Simulation summary

When a Pm-3m SrTiO3 (110)/F-43m ScPtSb (110) junction is calculated with r2SCAN+rVV10, the work of separation is 1.49 J/m², the shortest distance across is 1.98 Å and the interface dipole is -0.198 eV.
We ran r2SCAN+rVV10 on an I-42d AgAlTe2 (101)/F-43m ZnSe (110) junction and found that its work of separation is 0.223 J/m², its shortest distance across is 2.45 Å and its interface dipole is 0.0399 eV.
When a Pm-3m FeCo (110)/Pmmn CuTe (001) junction is calculated with r2SCAN+rVV10, the work of separation is 1.34 J/m², the shortest distance across is 2.58 Å and the contact potential is 0.356 eV.
When Cc Cu2GeS3(010) on P-43m Cu3VS4(110) is calculated with r2SCAN+rVV10, the work of separation is 0.782 J/m², the shortest distance across is 2.16 Å and the interface dipole is 0.414 eV.
We ran r2SCAN+rVV10 on P63/mmc WS2(0001) on I-42m Cu2WS4(001) and found that its work of separation is 0.289 J/m², its shortest distance across is 3.42 Å and its interface dipole is 0.0193 eV.
We ran r2SCAN+rVV10 on Pnma GeS(001) on Pna21 MgSiN2(010) and found that its work of separation is 0.527 J/m², its shortest distance across is 2.02 Å and its interface dipole is 0.247 eV.
When a Pmmn Ag3Sn (001)/Pnma ScAlO3 (110) junction is calculated with r2SCAN+rVV10 (remark: this method failed a lab check: work of separation), the work of separation is 0.692 J/m².
We ran r2SCAN+rVV10 on F-43m CuBr(110) on Pm-3m BaSnO3(100), fit 3 and found that its work of separation is 0.629 J/m², its shortest distance across is 1.92 Å and its interface dipole is 0.608 eV.
We ran r2SCAN+rVV10 on an I-4 ZnIn2Te4 (100)/Fm-3m LiI (100) junction and found that its work of separation is 0.165 J/m², its shortest distance across is 3.12 Å and its interface dipole is 0.0184 eV.
When the BaF2 (110) (fluorite structure)–NiAl (110) interface is calculated with r2SCAN+rVV10 (remark: this method failed a lab check: a work of adhesion's change between two substrates), the work of separation is 0.510 J/m², the work of adhesion (at most twice the metal's surface energy) is 0.506 J/m² and the contact angle is 138 degrees.
When an I4_1/amd ZrSiO4 (110)/I4/mmm Ca4Sb2O (001) junction is calculated with r2SCAN+rVV10, the work of separation is 0.708 J/m², the shortest distance across is 2.30 Å and the interface dipole is 0.329 eV.
We ran r2SCAN+rVV10 on an Im-3m Li (100)/Pm-3m YbHg (110) junction and found that its work of separation is 1.16 J/m², its shortest distance across is 2.74 Å and its contact potential is -0.439 eV.
When a P2_1/c Pt5Se4 (10-2)/C2/m CoGe (100) junction is calculated with r2SCAN+rVV10, the work of separation is 1.77 J/m², the shortest distance across is 2.33 Å and the contact potential is 0.578 eV.
We ran r2SCAN+rVV10 on a P6/mmm CoSn (10-10)/P-3m1 CaZn2P2 (10-11) junction (remark: this method failed a lab check: work of separation) and found that its work of separation is 1.31 J/m².
When a Fm-3m CaF2 (110)/Pn-3m Ag2O (110) junction is calculated with r2SCAN+rVV10, the work of separation is 0.999 J/m², the shortest distance across is 2.33 Å and the interface dipole is -0.222 eV.
When a P-4m2 AlInAs2 (001) [zincblende (100)]/P6_3/mmc YCuO2 (11-20) junction is calculated with r2SCAN+rVV10, the work of separation is 1.09 J/m², the shortest distance across is 2.18 Å and the interface dipole is 1.57 eV.
We ran r2SCAN+rVV10 on a Pa-3 ZnSe2 (100)/Pm-3m KHgF3 (100) junction and found that its work of separation is 1.27 J/m², its shortest distance across is 1.90 Å and its interface dipole is 0.175 eV.
When a Fm-3m CaS (100)/P-3m1 Rb2PtC2 (10-10) junction is calculated with r2SCAN+rVV10, the work of separation is 0.198 J/m², the shortest distance across is 3.41 Å and the interface dipole is 0.560 eV.
When Pm-3m HoHg(100) on P4/nmm WO3(001) is calculated with r2SCAN+rVV10 (remark: this method failed a lab check: work of separation), the work of separation is 4.25 J/m².
When Immm V3B4(110) on Fm-3m Cu(111) is calculated with r2SCAN+rVV10, the work of separation is 3.81 J/m², the shortest distance across is 2.21 Å and the contact potential is -0.208 eV.
When a F-43m AlP (111)B/R-3m CdCl2 (0001) junction, fit 2 is calculated with r2SCAN+rVV10, the work of separation is 0.321 J/m², the shortest distance across is 2.41 Å and the interface dipole is 0.877 eV.
When Fddd Ag2SeO4(011) on P-43n Ag3PO4(110) is calculated with r2SCAN+rVV10, the work of separation is 0.862 J/m², the shortest distance across is 2.17 Å and the interface dipole is 0.574 eV.
When a Fd-3m ZrMo2 (110)/Fm-3m Cu (110) junction, fit 4 is calculated with r2SCAN+rVV10, the work of separation is 3.82 J/m², the shortest distance across is 2.38 Å and the contact potential is -0.660 eV.
We ran r2SCAN+rVV10 on an Aea2 Si2CN4 (100)/Fddd RuGa2 (111) junction and found that its work of separation is 1.43 J/m², its shortest distance across is 1.83 Å and its interface dipole is 1.22 eV.